Compound & Space group & Functional & Remark & Formation enthalpy [eV atom⁻¹] \\
\hline
ordered Rh$_{5}$Si$_{0.5}$Ge$_{2.5}$ & Pm, monoclinic & DFT-HSE06 & - & -0.72 \\
NaCu4Se4 & P-3m1 & AM05 & doubtful: it includes the strain energy of another functional's geometry & -0.27 \\
Ni7GaAs2 & I4/mmm & DFT-r2SCAN & - & -0.25 \\
Cs2AgIrCl6 & Fm-3m & DFT-r2SCAN & - & -1.37 \\
RbBaRhF6 & F-43m & DFT-HSE06 & - & -2.85 \\
Br6 Li1 Rb2 Rh1 & P$\bar{3}$m1, trigonal & MS1 & doubtful: it includes the strain energy of another functional's geometry & -1.37 \\
Ag8 In2 Mg1 & C2/m, monoclinic & DFT-r2SCAN & - & -0.07 \\
ordered Mo$_{0.5}$W$_{1.5}$Ru$_{5}$Cu & Imm2, orthorhombic & PET-OMAD-S (machine-learned potential) & - & 0.00 \\
Cu1 Pt8 & I4/mmm, tetragonal & PET-OMat-S (machine-learned potential) & - & -0.05 \\
In1 Li1 Se2 & R$\bar{3}$m, rhombohedral & optB88-vdW & doubtful: it includes the strain energy of another functional's geometry & -0.84 \\
As2 Ba3 O2 Se6 & P$\bar{3}$m1, trigonal & MACE-MPA-0 (machine-learned potential) & - & -1.30 \\
Ga2 S2 Te1 & Cc, monoclinic & r2SCAN+D4 & - & -0.69 \\
ordered Ca$_{2}$Pb$_{3}$As$_{3}$O$_{12}$Br$_{0.5}$Cl$_{0.5}$ & P$\bar{3}$, trigonal & DFT-HSE06 & - & -1.77 \\
C1 N2 Nd2 O2 & P$\bar{3}$m1, trigonal & DFT-r2SCAN & - & -2.35 \\
ordered Cd$_{0.2}$Hg$_{0.4}$Zn$_{0.4}$Se & R3m, rhombohedral & PET-MAD-S 1.6 (machine-learned potential) & - & -0.58 \\
Au5 Cu4 & I4/mmm, tetragonal & DFT-r2SCAN & - & -0.03 \\